AlGa4As3Sb2 [Imm2, No. 44], at 1 GPa
functional: DFT-PBEsol
atomic volume: 24.6 Å^3/atom

Y4Cu2ZnGa [R-3m]
functional: DFT-HSE06
density of states within about 0.2 eV of the Fermi energy: 0.515 states/eV per atom

TaHf7N4 [P3m1]
functional: DFT-r2SCAN
atomic volume: 15.2 Å^3/atom

intermetallic LaMn2 [Fd-3m, No. 227]
functional: DFT-PBEsol
remark: not the ground state
density of states within about 0.2 eV of the Fermi energy: 1.020 states/eV per atom
spin polarisation near the Fermi level: -9.88 %
maximum spin magnetic moment on a single atom: 2.096 Bohr magnetons

Si2H7NS [Cc]
functional: r2SCAN+rVV10+SOC
effective mass of electrons: 0.68 m0

BaAs3 [P21/c]
functional: rMS-RPBEl
remark: doubtful
effective mass of electrons: 0.64 m0

intermetallic ZrHf4Co [P4/mmm, No. 123], -1.2% uniaxial strain along [001]
functional: DFT-HSE06
calculated E_g: 0.00 eV

hcp Cd [P63/mmc]
functional: DFT-PBEsol
remark: doubtful: it relaxed to a cell whose proportions differ from the given one's by over 8%
density of states within about 0.2 eV of the Fermi energy: 0.283 states/eV per atom
mean Fermi velocity ⟨v_F⟩: 11.83 10⁵ m/s

Ta2WMo5 [I4/mmm]
functional: MS-PBEl
atomic volume: 16.1 Å^3/atom

La2NiSnO6 [P4/mmm], at 4.5 GPa
functional: DFT-r2SCAN
unit cell dimension a: 3.946 angstrom
length of lattice vector c: 8.000 angstrom
calculated density: 7.349 g/cm³
average distance from each atom to its closest neighbor: 2.108 angstrom
minimum distance from La to its nearest neighbors: 2.627 angstrom
maximum first-shell La–neighbour separation r_max: 3.004 angstrom

intermetallic TaWIr3Co3 [Amm2, No. 38], at 20 GPa
functional: DFT-r2SCAN
maximum first-shell W–neighbour separation r_max: 2.714 angstrom
volumetric change: -5.775 %

LaBa2SbO6 [R-3, No. 148], -1.5% biaxial strain in the (0001) plane
functional: DFT-PBEsol
remark: without LO-TO splitting
highest-frequency Γ mode without LO–TO splitting: 726 cm⁻¹

silver germanide (AgGe) [P6/mmm, No. 191]
functional: WC
remark: doubtful: it includes the strain energy of another functional's geometry
ΔE_f: 0.35 eV/atom

Ge2SiN4 [Fd-3m, No. 227], -2.25% biaxial strain in the (001) plane, other dimensions held
functional: DFT-PBEsol
ΔE vs. the undeformed cell: 19.88 meV per atom
average of the two in-plane principal stresses (tension taken as positive): -15.54 GPa

BeCd6S3Te4 [R3m, No. 160]
functional: DFT-HSE06
calculated E_g: 0.97 eV

intermetallic Fe4PtPd [F-43m, No. 216], spins parallel
functional: DFT-r2SCAN
density of states within about 0.2 eV of the Fermi energy: 0.475 states/eV per atom
maximum spin magnetic moment on a single atom: 2.812 Bohr magnetons